DFT results

Task: estimate the optB88-vdW result for C on the N site (CN) (site 5 of 5) in monoclinic InGa2Al2N5 in No. 8 (10% C doping) (remark: doubtful: the moment doesn't fit the electron count, so bands are partly filled on this k-mesh).
Answer: cell spin magnetic moment 0.824 μB and maximum local spin moment 0.201 μB

Q: What does r²SCAN give for the (110) surface of TiFe in Pm-3m (8.2 Å film) (remark: doubtful)?
A: The density of electronic states g(E) within roughly 0.2 eV on either side of the Fermi level is 0.791 states/eV per atom.

Q: What does r²SCAN give for Ti substituting for In (next to 4 Sb) in In2Al2AsSb3 in Pmm2 (25% Ti)?
A: The cell spin magnetic moment is 1 μB and the maximum local spin moment is 0.925 μB.

Q: What does GGA-PBE give for the (11-20) surface of WCo in P-6m2 (4.0 Å film)?
A: The density of electronic states g(E) within roughly 0.2 eV on either side of the Fermi level is 1.117 states/eV per atom, the spin polarisation of the electronic states near the Fermi level is -15.41 % and the maximum local spin moment is 1.297 μB.

Q: What does GGA-PBEsol give for monoclinic PbHg2SeTe2 in No. 8?
A: The hole effective mass (harmonic mean over directions) is 0.516 m0.

Task: estimate the GGA-PBE result for orthorhombic ordered W0.5Mo0.5 in No. 65.
Answer: lattice constant a 3.173 Å, cell length b 4.490 Å, lattice parameter c 4.483 Å, density 14.55 g cm⁻³, mean nearest-neighbour distance 2.746 Å and smallest interatomic separation 2.746 Å

Task: estimate the WC result for a (111)-oriented surface of beta-cobalt (film thickness 10.0 Å) (remark: doubtful: it includes the strain energy of another functional's geometry).
Answer: γ_surf 2.49 J m-2
Experimentally, Co (Fm-3m) has a mean surface energy of 2.282 J/m² (high temperature, near melting point).

Q: What does SevenNet-l3i5 (machine-learned potential) give for a (11-20)-oriented surface of rhombohedral AlBAs2 in No. 160 (film thickness 5.6 Å)?
A: The γ_surf is 0.39 J m-2.